PBEsol run on intermetallic MnCo₂ (space group Cmcm) finished: lowest optical phonon at the zone centre (negative if imaginary) = 155.4 cm⁻¹
PET-OMat-S (machine-learned potential) run on silver tin chromium selenide (AgSnCrSe₃) (space group Cmcm), (010) facet, 14.4 Å thick layer finished: surface energy = 0.16 J/m2
r²SCAN run on YAuBi2 (space group P4/mmm), In substituting for Bi, 1 in 16 finished: density of states within about 0.4 eV of the Fermi level = 0.430 states/eV per atom
r²SCAN+rVV10 run on Mo₂SeTe₃ (space group P1), Cl_{Se} defect (site 1 of 2), 1 of 4 replaced finished: lattice constant a = 3.494 Å, lattice constant b = 6.027 Å, lattice constant c = 14.41 Å, mean distance from the doped site to its 3 nearest neighbours = 2.535 Å, change in volume per atom = 0.431 %
GW (G0W0@r²SCAN) run on Sn₃TiS₇Se (space group R3m) finished: calculated widest gap near the Fermi level = 1.325 eV, calculated gap between filled and empty levels = 1.325 eV
LDA run on intermetallic CaAgAl₆ (space group P4/mmm), Pb_{Al} defect (4-fold site), 1 of 24 replaced (remark: doubtful: it includes the strain energy of another functional's geometry) finished: substitution energy = 0.85 eV
PBEsol run on intermetallic Cu₄InSn₂Bi (space group Pmm2) finished: density of states within about 0.4 eV of the Fermi level = 0.333 states/eV per atom, shear modulus (Hill average) = 36.07 GPa, Young's modulus (Hill average) = 95.17 GPa, highest zone-centre vibration of the computed cell = 233.6 cm⁻¹, energy of mixing from Cu4Sn3Bi and Cu4In3Bi in the Pmm2 structure = -9.510 meV/atom, Poisson's ratio (Hill average) = 0.319
PBEsol run on palladium zinc boride (Pd₆Zn₂B) (space group Fm3̄m) finished: volume = 13.8 Å³/atom